Formula, Space group, Case, Theory, Remark, Result, observed
trigonal Al4As3In2Sb3, P3m1, cell parameters taken from Ga2Al4Sb3As3, optPBE-vdW, -, calculated Eg 0.00 eV, -
tetragonal Bi2Ca2SeSr2, I4/mmm, P = 4 GPa, OFR2, -, optical transition energy (median) 3.026 eV, -
monoclinic H4Si, C2/c, P = 2 GPa, rev-vdW-DF2, doubtful: two programs disagree under rev-vdW-DF2, atomic volume 10.0 Å^3/atom, -
orthorhombic MoSnV2, Ama2, -0.75% biaxial strain parallel to (010), BEEF-vdW, -, calculated Eg 0.00 eV, -
trigonal ordered W0.75Mo0.25S0.5SeTe0.5, P3m1, -, r²SCAN, doubtful: it includes the strain energy of another functional's geometry, ΔEf -0.56 eV per atom, -
Hg2Li2SrP2, R-3m, -, r²SCAN, -, calculated Eg 0.00 eV, -
orthorhombic AlAu2Pd3, Cmmm, -, PET-OMat-S (machine-learned potential), -, G_VRH 35.79 GPa; Young's modulus (Voigt–Reuss–Hill average) 99.27 GPa; isotropic Poisson ratio (VRH) 0.387; longitudinal acoustic velocity (polycrystalline average) 3.880 km s⁻¹; transverse elastic wave velocity in the polycrystal 1.668 km s⁻¹; θD^el 223.0 K, -
CsMnC3N3, Fm-3m, -1.5% uniaxial strain along [111], PET-OMat-S (machine-learned potential), -, energy relative to the unstrained structure 0.305 meV per atom; tension-positive uniaxial stress -0.425 GPa, -
monoclinic C6H2Cl2O4, P2_1/c, -2% biaxial strain parallel to (001), HSE06+D3, -, calculated Eg^dir 2.011 eV; energy relative to the unstrained structure 1.044 meV per atom; average in-plane stress (tensile positive) -0.462 GPa, -
tetragonal Al3Ir2Ta, P4/mmm, -, PET-OMat-S (machine-learned potential), -, lowest zone-center optical phonon frequency (negative if imaginary) 85.07 cm-1, -
orthorhombic Nb2O5, Pmma, -1% biaxial strain parallel to (001), GGA-PBEsol, -, calculated Eg 1.38 eV, unstrained Nb2O5 (phase not stated): band gap 3.4 eV (approximate)
trigonal Co2Pt, P-3m1, -, r²SCAN, -, electronic density of states near the Fermi level (within about 0.2 eV) 0.703 states/eV per atom; Fermi-surface average of vF 4.559 10⁵ m/s; spin polarization P close to the Fermi level -57.40 %; maximum site-projected spin moment 2.020 μ_B, -